Computed values

compound  space group  case  theory  remark  isotropic ²⁹Si hyperfine coupling a [MHz]  axial ²⁹Si hyperfine coupling b (A∥ = a + 2b) [MHz]
4H-SiC  -  C_Si–O_C complex, 4H polytype, charge +1, spin 1/2, on the hexagonal site of C and the quasi-cubic site of Si, about Cs symmetry, nucleus: Si with 4 C at 1.88 to 1.93 Å, 3.04 Å from the atom with the most spin, mean of 2 alike  DD-PBE0 on HSE06 geometries  the isotropic part lacks core polarization  -24.5  -2.05
diamond cubic Si  -  Bi_Si–S_Si complex, charge 0, spin 1/2, about Cs symmetry, nucleus: Si with 4 Si at 2.34 to 2.36 Å, 5.82 Å from the atom with the most spin, mean of 2 alike  PBEsol on HSE06 geometries  probably depends on the cell's size; the isotropic part lacks core polarization  -19.9  -0.47
beta-Si3N4  -  C_Si–Ti_Si complex, charge -3, spin 1/2, about C1 symmetry, nucleus: Si with 4 N at 1.70 to 1.76 Å, 2.95 Å from the atom with the most spin  HSE06  the isotropic part lacks core polarization  -5.34  -0.88
quartz (SiO2)  P3221  C_O–K_i complex, charge +1, spin 1, about C1 symmetry, nucleus: Si with 3 O at 1.61 to 1.63 Å and 1 C at 1.82 Å, 1.82 Å from the atom with the most spin  r2SCAN on HSE06 geometries  the isotropic part lacks core polarization  38.5  1.84
HfSiO4  I41/amd  La on Hf's site next to interstitial H, charge -1, spin 1/2, about C1 symmetry, nucleus: Si with 4 O at 1.62 to 1.64 Å, 1.87 Å from the atom with the most spin  DD-PBE0 on HSE06 geometries  this charge is never the stable one; the isotropic part lacks core polarization  30.2  -1.48